Simulation summary

We ran r2SCAN+rVV10 on Pm-3m ScPd3(100) on I-42m Cu2CdGeTe4(001) and found that its minimum distance across the interface d_min is 2.59 Å and its potential step due to the interface dipole is -0.53 eV.
When Fm-3m Pd(100) on Pa-3 MgTe2(100) is calculated with r2SCAN+rVV10, the minimum distance across the interface d_min is 2.50 Å and the potential step due to the interface dipole is 0.21 eV.
When orthorhombic SiB₃ (100) with a cubic AuZn (100) overlayer is calculated with r2SCAN+rVV10, the minimum distance across the interface d_min is 2.07 Å and the potential step due to the interface dipole is -1.52 eV.
When orthorhombic Zn₂SnO₄ (001) [spinel (100)] with a tetragonal Pt₂Si (100) overlayer is calculated with r2SCAN+rVV10, the minimum distance across the interface d_min is 1.66 Å and the potential step due to the interface dipole is 0.98 eV.